Simulation summary

r2SCAN run on Ni5CoS8 (space group F-43m), ε_[110] = +1.6%, uniaxial finished: crystal density = 4.912 g cm⁻³, mean nearest-neighbour distance = 2.180 angstrom, d_min(S–first shell) = 2.128 angstrom, longest S–X distance (X = first-shell neighbor) = 2.289 angstrom, mean ε_trans = -0.486 %
mBEEF run on PdPtIr2 (space group P4/mmm), in the Ir2PtNi lattice finished: density of states N(E) averaged over approximately E_F ± 0.2 eV = 0.931 states/eV per atom, Fermi-surface average of v_F = 4.719 10⁵ m/s
r2SCAN run on CsCaSbCl6 (space group P312), +1% biaxial strain in the (0001) plane, other dimensions held finished: median photon energy hν for optical transitions = 7.873 eV, E_strained − E_unstrained = 0.500 meV atom⁻¹, average in-plane normal stress (+ tensile, − compressive) = 0.395 GPa
GW (G₀W₀@r²SCAN) run on KNCO (space group R3m) finished: calculated band gap = 7.79 eV